- rhodium (Fm-3m, #225), Cu_Rh-O_i pair, 108-site supercell, 1.84 Å apart, sharing no host neighbours, O beside 3 Rh: r2SCAN change in the relaxation volume on pairing -1.1 Å³, largest displacement of a host atom 0.23 Å, Bader charge of Cu 0.40 e, shortest Cu-Rh distance 2.50 Å, displacement of Cu off the lattice site 0.31 Å, Bader charge of O -0.88 e